Simulation summary

glassy 45Al<sub>2</sub>O<sub>3</sub>-35.1Y<sub>2</sub>O<sub>3</sub>-19.8HfO<sub>2</sub> (mol%) by r²SCAN+rVV10 (remark: a learned potential made the glass) => density 4.838 g/cm3, Young's modulus E 134.062 GPa, average cation coordination number 5.476, mean bond distance 2.082 angstrom, formation energy E<sub>f</sub> -3.551 eV per atom